{"formula": "amorphous InGaZnO4 of low density (5.53 g/cm³)", "case": "In atom (with a share of the trapped electrons; neighbours O at 2.05, 2.14 and 2.18 Å; nearest metal In at 2.93 Å; 2.65 Å from the defect) at an O vacancy holding one H (charge -1; as H on metal; the missing O was bonded to 3 In and 1 Ga; nearest metals Ga at 2.0 Å, In at 2.2 Å, In at 2.3 Å, In at 2.7 Å and In at 3.0 Å)", "xc": "r2SCAN", "remark": "such values missed their lab check, which had only other elements; a learned potential made the glass; metals trap two of the electrons, and in HSE06 such forms are almost never as stable as charge +1", "¹¹⁵In quadrupolar coupling constant C_Q [MHz]": 183, "asymmetry parameter of the nuclear quadrupole interaction": 0.65}